According to mTASK, Ag₄HfTe₃S (space group Cm) has a computed smallest direct gap of 2.800 eV.

According to GGA-PBEsol, cadmium zinc oxide (Cd₃Zn₄O₇) (space group R3m) has an elastic constant C44 of 15.74 GPa, a Poisson's ratio (Hill average) of 0.406, a longitudinal speed of sound in a polycrystal of 4.947 km/s, a transverse speed of sound in a polycrystal of 1.970 km/s and an elastic Debye temperature of 279.3 K.

According to PET-MAD-S 1.6 (machine-learned potential), NbPt₂ intermetallic (space group I4/mmm) has a bulk modulus of 212 GPa.

According to MACE-MPA-0 (machine-learned potential), tin lead sulfide (SnPbS₂) (space group R3̄m) (remark: without LO-TO splitting) has a highest zone-center phonon frequency of 218 cm⁻¹.

According to DFT-LDA, potassium gallium hydride (KGaH₂) (space group Cmcm) has a computed smallest direct gap of 1.050 eV.

According to HSE, ordered Al₀.₆Ga₀.₄P₀.₂As₀.₈ (space group Imm2) (under 1 GPa) has a computed band gap of 2.03 eV.

According to GGA-PBEsol, Y₆Ge₃Se₂S (space group C2/m) (+0.75% (001) biaxial strain) has a lowest optical phonon at the zone centre (negative if imaginary) of 97.18 cm⁻¹.

At the r²SCAN level, Y₂Mn₂FeCoGe₄ (space group C222) shows a net magnetic moment of 1.10 μB per atom.